Simulation summary

Task: estimate the r2SCAN+rVV10 result for a hexagonal AuSn(10-11)/hcp Er(0001) stack.
Answer: interface separation energy 3.07 J m-2, smallest cross-interface atomic separation 2.80 Å and work function of AuSn minus that of Er 1.24 eV

Task: estimate the r2SCAN+rVV10 with HSE06 band edges result for I41/amd MoB(001) on F-43m InAs(100) (remark: this method failed a lab check: a barrier's change between two metals on one substrate).
Answer: n-type barrier height -0.242 eV and p-type barrier height 0.532 eV

Task: estimate the r2SCAN+rVV10 with HSE06 band edges result for cubic CdSe(110) grown on rhombohedral MnTiO3(10-14).
Answer: VBO (CdSe relative to MnTiO3) 0.513 eV and CBO (CdSe relative to MnTiO3) -1.45 eV

Q: What does r2SCAN+rVV10 with HSE06 band edges give for an orthorhombic CuTe(001) contact on orthorhombic ZrGeTe4(010) (remark: this method failed a lab check: a barrier's change between two metals on one substrate)?
A: The n-type barrier height is 0.599 eV and the p-type barrier height is 0.0393 eV.

Q: What does r2SCAN+rVV10 give for a fcc Pd(110)/cubic BAs(110) stack?
A: The smallest cross-interface atomic separation is 2.07 Å and the interface dipole barrier is -0.280 eV.

Experiment gives CoTe (P63/mmc) a density of 8.77 g/cm³ (B8).
Q: What does DFT (r2SCAN) give for hexagonal CoTe in P63/mmc?
A: The volumetric mass density is 8.31 g/cm³, the energy above the lowest-energy combination of other phases is 84 meV/atom, the cohesive energy is 3.53 eV/atom and the DOS at the Fermi level is 0.31 per eV per atom.

Task: estimate the HSE06 + SOC result for the junction between InxGa1−xSb (x = 0.1875) and Al0.9375Ga0.0625As0.4375Sb0.5625 grown on GaSb(001).
Answer: CBO (Al0.9375Ga0.0625As0.4375Sb0.5625 relative to In0.1875Ga0.8125Sb) 0.239 eV, VBO (In0.1875Ga0.8125Sb relative to Al0.9375Ga0.0625As0.4375Sb0.5625) 0.625 eV, calculated energy gap of In0.1875Ga0.8125Sb 0.425 eV and calculated energy gap of Al0.9375Ga0.0625As0.4375Sb0.5625 1.29 eV

Task: estimate the r2SCAN+rVV10 result for F-43m GaAs(110) on R-3 CaSnO3(10-14).
Answer: interface separation energy 1.34 J m-2, smallest cross-interface atomic separation 1.90 Å and interface dipole barrier 0.585 eV